Calculated properties

- (1 1 0)-oriented full-Heusler ScCo2Ge surface: DFT-r2SCAN surface energy per unit area 1.67 J/m2